formula	space group	functional	mean atomic volume [Å³ per atom]
Cs2TaI6	#225	r²SCAN+rVV10	42.0